When SnCd2S2Se [I4mm] (-0.75% biaxial strain in the (110) plane) is calculated with HSE, the theoretical bandgap energy is 0.00 eV. We ran TASK on C5H4N2O3Se2 [P-1, no. 2] and found that its theoretical bandgap energy is 2.77 eV.